{"formula": "one Zr atom on free-standing graphene with a six-atom hole (one ring) whose 6 rim atoms each carry one F", "xc": "r2SCAN+rVV10", "remark": "this method missed its lab check", "energy relative to the free atom (at the transition state for passing through) [eV]": -1.81, "energy relative to bulk Zr (at the transition state for passing through) [eV]": 4.15, "energy relative to an adatom on the pristine sheet (at the transition state for passing through) [eV]": 0.06}
{"formula": "bond cleavage in adsorbed SiIN(C(CH3)(NCH(CH3)2))(CH(CH3)2) yielding the adsorbates iPr-amd and SiI on silicon-terminated CoSi2(111)", "case": "iPr-amd: N,N'-diisopropylacetamidinate", "xc": "r2SCAN+rVV10//rev-vdW-DF2", "remark": "the same calculation in rev-vdW-DF2 missed its lab check", "activation barrier from the adsorbed reactant [eV]": 1.40}
{"formula": "low-density a-InGaZnO4 (5.53 g/cm³) with interstitial O", "case": "at a site where it rests at charge 0 as a peroxide ion, with O bonded to Zn at 1.89 Å, In at 2.10 Å, and O bonded to Ga at 1.88 Å, Zn at 2.13 Å, Fermi level at the conduction band minimum, against ½O2", "xc": "HSE06 hybrid DFT", "remark": "a learned potential made the glass; not checked against measurements, and a related check on crystals missed; one site in one model", "formation energy (charge 0) [eV]": 1.10}
{"formula": "bare C54-TiSi2(001) slab", "case": "trichloro(cyclopentadienyl)hafnium adsorbed, lateral cell area: 1.57 nm²", "xc": "RPBE//r2SCAN+rVV10", "remark": "not checked against measurements; includes a rearrangement of the surface; the slab has a lower form", "molecular adsorption energy (negative if bound) [eV]": -0.88}
{"formula": "amorphous gallium-zinc oxide (1:5 Ga:Zn)", "case": "78 O atoms, defect-free, melt-quenched sample 2", "xc": "LAK on r2SCAN geometries", "remark": "such values missed their lab check; a learned potential made the glass", "mean size of the quadrupole coupling C_Q of ¹⁷O (over all) [MHz]": 2.89, "mean size of the quadrupole coupling C_Q of ¹⁷O (over the 23 bonded to 3 metals) [MHz]": 4.18, "mean size of the quadrupole coupling C_Q of ¹⁷O (over the 54 bonded to 4 metals) [MHz]": 2.37}
{"formula": "hydroxylated α-Al2O3(0001) slab bearing 15.3 bridging OH per square nanometer of surface", "case": "band of the O-H stretch of OH bonded to two Al (the higher in wavenumber of 2 such; 3 modes per cell) at the reacting site before the step O-H* + MoF6 → O-MoF5* + HF, lateral cell size 1.4 nm²", "xc": "DFT (PBEsol)", "remark": "not checked against measurements", "infrared intensity (per cell, field normal to the surface) [km/mol]": 36}
{"formula": "Ga–N bond cleavage in Ga(OH)2(H2O)-NHGa(OH)2(H2O) (a cluster model of GaN) by H3PO4 in aqueous solution", "case": "1 M etchant, 3 more waters treated explicitly, bond from the metal to the incoming group forms first", "xc": "r2SCAN-D4/SMD//B3LYP-D4", "remark": "this method missed its lab check; the change with temperature is unreliable; the metal has fewer neighbors than in many solids, so may react far more easily than its film; the metal may hold too few waters; ωB97M-V's barriers on metals are below measured ones; forms with a further bridge, which can be much lower, were left out", "log10 of the Eyring rate per bond in s⁻¹ (80 °C, 1 mol/L of etchant)": 2.8, "log10 of the Eyring rate per bond in s⁻¹ (160 °C, 1 mol/L of etchant)": 4.8}
{"formula": "a-Si3N4 surface bearing 4.3 NH2 groups and 4.3 NH groups per nm²", "case": "full inhibitor layer of HCOOH (bound by HCOOH + NH2* → CHO2* + NH3), inhibitor coverage 4.3 nm⁻² (molecules), 1.16 nm² cell", "xc": "ωB97M-V//r2SCAN+rVV10", "remark": "r2SCAN+rVV10 missed its lab check on layers' densities and losses; one patch of a glass that a learned potential made; the slab has a lower form", "mean reaction energy per molecule [eV]": -0.50, "reaction energy of putting back the most weakly held molecule [eV]": -0.41}
{"formula": "fragmentation of cyclo[CH(SiH)CHCHCHCH] into Cp and SiH (all species adsorbed) on the (210) plane of TiSi (Si termination, axes ordered b < c < a)", "xc": "harmonic transition-state theory on rev-vdW-DF2", "remark": "this method missed its lab check on barriers", "log10 of the forward rate constant in s⁻¹ (200 °C)": 7.2, "log10 of the forward rate constant in s⁻¹ (300 °C)": 8.3, "log10 of the forward rate constant in s⁻¹ (400 °C)": 9.1, "log10 of the backward rate constant in s⁻¹ (300 °C, per site at unit coverages)": 5.4}
{"formula": "HfO2(-111) (monoclinic, hydroxylated, 2.3 terminal OH nm⁻² + 2.3 bridging OH nm⁻²)", "case": "N atom (bonded to 2 C and Si, and to Hf of the surface) of intact adsorbed SiMe3(NMe2), 0.76 nm⁻² coverage", "xc": "PBEsol ΔSCF on r2SCAN+rVV10 geometries", "remark": "not checked against measurements", "core-level N 1s binding-energy shift (relative to N bonded to 2 C and Si in gaseous SiMe3(NMe2)) [eV]": 0.35}
{"formula": "amorphous 1:3:6 indium-gallium-zinc oxide", "case": "O atom (bonded to 4 Zn; 3.35 Å from the defect) at an O vacancy holding one H (charge +1; as H on metal; the missing O was bonded to 1 Ga and 3 Zn; nearest metals Zn at 1.8 Å, Zn at 1.9 Å, Zn at 2.3 Å, Ga at 2.8 Å and Zn at 3.3 Å)", "xc": "r2SCAN meta-GGA", "remark": "such values missed their lab check; a learned potential made the glass", "quadrupole coupling C_Q of ¹⁷O [MHz]": 1.00, "field-gradient asymmetry η": 0.17}
{"formula": "atomic N overlayer on the Al-Rh co-terminated (110) face of RhAl", "case": "simulation cell of 1.01 nm² in the surface plane", "xc": "optB88-vdW//rev-vdW-DF2", "remark": "not checked against measurements; the surface itself rearranges", "mean formation energy per adsorbate (5.9 per nm², against N2(g)) [eV]": 0.09, "mean formation energy per adsorbate (7.9 per nm², against N2(g)) [eV]": 0.18, "mean formation energy per adsorbate (9.9 per nm², against N2(g)) [eV]": 0.22, "mean formation energy per adsorbate (11.9 per nm², against N2(g)) [eV]": 0.28}